Within r2SCAN+rVV10, CaMnI4 (space group C2/m, No. 12) is found to have an area-normalized exfoliation energy of 11.5 meV/Å^2.
Within r2SCAN+D4, PtTe (space group R-3m, No. 166) is found to have an area-normalized exfoliation energy of 37.47 meV/Å^2.